First-principles data

phenol adsorbed on bare Ir(111), molecular adsorption, coverage 0.98 nm⁻² by rev-vdW-DF2 → shortest bond from adsorbate C to surface Ir 2.18 Å